Simulation summary

Task: estimate the DFT (r2SCAN) result for La2GaN3 [C2/c].
Answer: D_calc 6.92 g/cm3, energy above the lowest-energy combination of other phases -26 meV/atom and cohesion energy 5.43 eV/atom
As measured, La2GaN3 (phase not stated) has a density of 6.97 g/cm³ (167 K, calculated from X-ray cell).

Task: estimate the r2SCANh result for zinc silicate phase IV.
Answer: E_f -2.3 eV/atom
When Zn2SiO4 (willemite, R-3) is measured, the formation enthalpy is -379.8 kcal/mol (298 K).

Task: estimate the DFT (r2SCAN) result for Heusler Co₂FeSn.
Answer: modulus of rigidity (G) 85 GPa and Young's modulus E 221 GPa

Task: estimate the DFT (r2SCAN) result for In₂SnO₅ [Pnma].
Answer: modulus of rigidity (G) 64 GPa and Young's modulus E 173 GPa

Q: What does DFT (r2SCAN) give for the (102) face of RbCu₄Se₃ [P4/mmm]?
A: The electron work function is 4.4 eV.

Q: What does DFT (r2SCAN) give for Ca3Ni4Si4N3 [I4/mmm]?
A: The bulk modulus B0 is 132 GPa.

Task: estimate the HSEsol result for Ca₈Y₇Bi₈InSe₃₂ [C2/m].
Answer: mean atomic volume 28 Å^3/atom

Q: What does r2SCAN+rVV10 give for LiIn₅O₈ [F4̄3m]?
A: The E_f is -1.9 eV/atom.

Q: What does hybrid DFT (HSE06) give for BaSn₃O₄ [P6̄2c]?
A: The mean atomic volume is 20 Å^3/atom.

Q: What does r2SCAN+U+rVV10 give for ziesite (copper(II) pyrovanadate)?
A: The E_f is -1.8 eV/atom.

Task: estimate the r2SCAN+rVV10 result for K₂HgGeS₄ [I4̄2m].
Answer: D_calc 4.12 g/cm3, energy above the lowest-energy combination of other phases 4 meV/atom and cohesion energy 3.26 eV/atom

Task: estimate the DFT (r2SCAN) result for a neutral Ga vacancy in Ca3Ag2Ga9 [Pmmn] (Ga-rich).
Answer: defect formation enthalpy ΔHf 0.6 eV

Q: What does DFT (r2SCAN) give for the (101) face of Sr₃Sn₅ [Cmcm]?
A: The electron work function is 3.5 eV.

Task: estimate the r2SCAN, against HSE06's band edges result for interstitial Ag in Ga3AlO6 [P-1].
Answer: ionisation energy of the defect's deepest level with respect to the closer band edge 0.95 eV

Task: estimate the the study of a defect (r2SCAN+rVV10, against HSE06's band edges) result for the hydrogen interstitial in PdSiSe₃ [C2/m].
Answer: defect formation energy for a midgap Fermi level, minimized over the allowed atomic chemical potentials 1.18 eV

Task: estimate the DFT (r2SCAN) result for the (101) surface of TiGaAl2 [I4/mmm].
Answer: electron work function 4.5 eV

Task: estimate the DFT (r2SCAN) result for the (100) face of MnSc₂O₄ [Fd3̄m] (remark: may be polar).
Answer: surface formation energy 1.6 J/m2

Q: What does DFT (r2SCAN) give for RuBe₄Cd₃Sn₈P₁₆ [I4̄]?
A: The D_calc is 4.50 g/cm3, the energy above the lowest-energy combination of other phases is 104 meV/atom, the cohesion energy is 3.46 eV/atom and the density of states at the Fermi level is 0.16 per eV per atom.

Task: estimate the r2SCAN+rVV10 result for MnPt2Se6 [P-31m].
Answer: calculated offset of the lowest direct gap above the band gap Eg in a free-standing single layer 0.09 eV, IP of the freestanding monolayer 5.71 eV, vacuum level difference across the freestanding monolayer 0.00 eV, calculated bandgap difference ΔEg (isolated layer minus bulk crystal) 0.93 eV and net magnetic moment per unit area of a freestanding monolayer 8.8 μB per nm²

Task: estimate the DFT (r2SCAN) result for Ti₂SiN [P6₃/mmc].
Answer: fully quasi-harmonic mean linear thermal expansivity at room temperature computed with r2SCAN 8.8 ppm/K and percentage of the positive CTE contribution offset by negative-Grüneisen modes at room temperature (r2SCAN) 0.00 %

Task: estimate the r2SCAN+D4 result for GeAs₂ (germanium diarsenide) [Pbam].
Answer: modulus of rigidity (G) 17 GPa and Young's modulus E 43 GPa

Q: What does a search for hops corrected in HSE06 (with a learned potential, which alone relaxed some or all structures) give for Rb₄SrCl₆ [R3̄c]?
A: The Em(V_Cl) along the lowest-barrier path (HSE06) is 0.383 eV.

Q: What does DFT (r2SCAN) give for Ho5BTe4 [I4]?
A: The modulus of rigidity (G) is 37 GPa and the Young's modulus E is 92 GPa.

Q: What does DFT (r2SCAN) give for the (101) face of Nb₂Mo [I4/mmm]?
A: The surface formation energy is 2.8 J/m2.

Task: estimate the hybrid DFT (HSE06) result for PrSiS₃ [P2₁/c] (remark: 4f levels left out).
Answer: calculated band gap 3.1 eV

Task: estimate the hybrid DFT (HSE06) result for LuZnFeO4 [R3m].
Answer: net magnetic moment μ 0.0 Bohr magnetons per atom

Q: What does r2SCAN+rVV10 give for La₃MgN [Pm3̄m]?
A: The bulk modulus B0 is 60 GPa.

Task: estimate the a fit to the RPA's screening (on r2SCAN's bands) result for In₂Ga₄O₉ [C2/m].
Answer: inverse range of the dielectric screening 1.41 Å⁻¹

Q: What does r2SCAN+D4 give for BiO(NO3) [Pcca]?
A: The modulus of rigidity (G) is 31 GPa and the Young's modulus E is 80 GPa.

Task: estimate the DFT (r2SCAN) result for the (121) face of SrAu₃In₃ [Pmmn].
Answer: electron work function 3.9 eV

Q: What does DFT (r2SCAN) give for Ga₄As₃P [P4̄3m]?
A: The ionisation energy of a hydrogen-like donor is 5.7 meV, the effective Bohr radius of a hydrogenic donor is 97.2 Å and the ε_static (point-charge screening) is 12.9.

Task: estimate the B3LYP result for MgZn₂As₂ [P3̄m1].
Answer: calculated band gap 0.9 eV